Calculated properties

According to PBE, IrIn (Pm-3m) has a unit-cell edge length a of 3.257 Å, a D_calc of 14.76 g cm⁻³, a ⟨d_NN⟩ of 2.820 Å, a minimum first-shell distance around Ir of 2.820 Å and a longest Ir bond length in the first coordination shell of 2.820 Å.
At the PBEsol level, La2MnFeO6 (R-3) (uniaxial strain ε = +2% along [0001]) (remark: not the ground state) shows a unit-cell edge length a of 5.492 Å, a unit cell dimension c of 13.47 Å, a D_calc of 6.861 g cm⁻³, a ⟨d_NN⟩ of 2.030 Å, a minimum first-shell distance around O of 1.932 Å and a longest O bond length in the first coordination shell of 2.023 Å.